Formula & Symmetry & System & Method & Remark & Migration barrier for O by vacancies in all three directions [eV] \\
\hline
MgGeO$_{3}$ ilmenite & - & ion: O, by: vacancy, directions: 3 & r2SCAN (on a learned potential's structures, which DFT didn't relax again where its forces were small, with any size correction from that potential's own relaxations) & - & 1.95 \\
gadolinium yttrium oxide (Gd$_{5}$Y$_{3}$O$_{12}$) & I2$_{1}$2$_{1}$2$_{1}$ & - & r2SCAN (on a learned potential's structures, which DFT didn't relax again where its forces were small, with any size correction from that potential's own relaxations) & here with no correction for the supercell's size & 0.92 \\
Ni$_{2}$GeO$_{4}$ & Fd$\bar{3}$m & ion: O, by: vacancy, directions: 3 & r2SCAN+U (on a learned potential's structures, which DFT didn't relax again where its forces were small, with any size correction from that potential's own relaxations) & here with no correction for the supercell's size & 1.30 \\
sanmartinite (ZnWO$_{4}$) & - & ion: O, by: vacancy, directions: 3 & r2SCAN+U (on a learned potential's structures, which DFT didn't relax again where its forces were small, with any size correction from that potential's own relaxations) & - & 2.09 \\
Gd2S3-type Y$_{2}$O$_{3}$ & - & - & r2SCAN (on a learned potential's structures, which DFT didn't relax again where its forces were small, with any size correction from that potential's own relaxations) & - & 1.62 \\
GdBO3 & C2/c & - & r2SCAN (on a learned potential's structures, which DFT didn't relax again where its forces were small, with any size correction from that potential's own relaxations) & - & 2.13 \\
Pb2Ti3O8 & C2/m & - & r2SCAN+rVV10 (on a learned potential's structures, which DFT didn't relax again where its forces were small, with any size correction from that potential's own relaxations) & - & 2.02 \\
γ-Ba$_{4}$Ta$_{2}$O$_{9}$ & P6$_{3}$/m & - & r2SCAN (on a learned potential's structures, which DFT didn't relax again where its forces were small, with any size correction from that potential's own relaxations) & here with no correction for the supercell's size & 1.80 \\
ScCrO3 & Pnma & - & r2SCAN (on a learned potential's structures, which DFT didn't relax again where its forces were small, with any size correction from that potential's own relaxations) & here with no correction for the supercell's size & 0.99 \\
Gd3In5O12 & Ia-3d & - & r2SCAN (on a learned potential's structures, which DFT didn't relax again where its forces were small, with any size correction from that potential's own relaxations) & here with no correction for the supercell's size & 0.45 \\
Sr$_{3}$Ta$_{4}$O$_{12}$F$_{2}$ & R$\bar{3}$m & - & r2SCAN (on a learned potential's structures, which DFT didn't relax again where its forces were small, with any size correction from that potential's own relaxations) & - & 2.11 \\
barium yttrium oxide (BaY$_{2}$O$_{4}$) & Pnma & - & r2SCAN (on a learned potential's structures, which DFT didn't relax again where its forces were small, with any size correction from that potential's own relaxations) & - & 1.38 \\
double perovskite Ba$_{2}$ZnWO$_{6}$ & - & - & r2SCAN (on a learned potential's structures, which DFT didn't relax again where its forces were small, with any size correction from that potential's own relaxations) & - & 1.42 \\
yttrium copper oxide (Y$_{3}$CuO$_{6}$) & P$\bar{1}$ & - & r2SCAN+U (on a learned potential's structures, which DFT didn't relax again where its forces were small, with any size correction from that potential's own relaxations) & here with no correction for the supercell's size & 1.59 \\
copper gallium oxide (CuGa$_{2}$O$_{4}$) & I4$_{1}$/amd & ion: O, by: vacancy, directions: 3 & r2SCAN+U (on a learned potential's structures, which DFT didn't relax again where its forces were small, with any size correction from that potential's own relaxations) & - & 0.71 \\